Simulation summary

dissociation equilibrium [Hg(C3H4N2)(H2O)5]²⁺ ⇄ H⁺ + [Hg(C3H4N2)(OH)(H2O)]⁺ + 3 H2O in aqueous medium, ligand, in any protonation state: pyrazole by ωB97M-V/C-PCM//B3LYP-D4 with no outer waters and a literature proton hydration energy (remark: the same calculation in ωB97M-V/SMD missed its lab check) → pK_a at 25 °C -3.1